Y3Cu2 [P63/m], +1% biaxial strain in the (11-20) plane
functional: PET-OMat-S (machine-learned potential)
elastic strain energy: 0.981 meV/atom
average of the two in-plane principal stresses (tension taken as positive): 0.642 GPa

AuCuSn₂ [C2/m], uniaxial strain ∥ [001]: -2%
functional: PBE
remark: doubtful
elastic strain energy: 3.536 meV/atom

MgZnO2 [R-3m], +1.2% biaxial strain in the (0001) plane
functional: rigid-ion Morse (force field)
elastic strain energy: 2.991 meV/atom
average of the two in-plane principal stresses (tension taken as positive): 4.213 GPa

AlMoCo₆ [P-6m2], under biaxial strain of +0.8% in the (11-20) plane
functional: EAM (force field)
elastic strain energy: 0.879 meV/atom
average of the two in-plane principal stresses (tension taken as positive): 1.500 GPa